a-InGaZnO4 cooled at a rate of 270 × 10¹² K/s, O atom (bonded to 1 In, 1 Ga and 1 Zn; 3.99 Å from the defect) at an O vacancy holding one H (charge -1; as H on metal; the missing O was bonded to 2 In and 1 Ga; nearest metals Ga at 1.6 Å, In at 2.1 Å, In at 2.7 Å, Ga at 3.5 Å and Ga at 3.6 Å); DFT-r2SCAN (remark: not checked against measurements; a learned potential made the glass; it may ionize in a larger cell; metals trap two of the electrons, and in HSE06 such forms are almost never as stable as charge +1; without the cell's charged background, about 0.2 eV higher per unit of positive charge; with the core hole its sign may differ); initial-state chemical shift of the O 1s binding energy from its mean in the defect-free film: -0.24 eV; initial-state ΔBE(O 1s) vs. the same atom without the defect: -0.07 eV